Compound  Symmetry  Case  Functional  Remark  Calculated minimum vertical band gap [eV]
LiLa2SbO6(0 1 0)  P21/c, No. 14  8.6 Å film  PBEsol  -  2.391
Na2HgF4(0 0 1)  C2/m, No. 12  10.2 Å film  HSE06  -  4.404
SnSe5  C2/m, No. 12  two-dimensional (2D) nanosheet, 4 layers  r2SCAN+D3(BJ)  -  1.033
Ag2SnSe3  -  thin (010)-oriented layer, about 13 Å thick ({110} on the underlying cubic axes)  HSE06  doubtful  0.329
CsScS2  R3m, No. 160  -  HISS  -  3.809
Hf3TiS2Se6  C2/m, No. 12  two-dimensional (2D) nanosheet, 1 layer  HSE06+D3  -  1.010
Al2BP2As(11-20)  P3m1, No. 156  7.4 Å film  PBEsol  -  0.935
Cd2HgTe3(1 0 0)  Pmn21, No. 31  9.2 Å film  r2SCAN+rVV10  -  1.467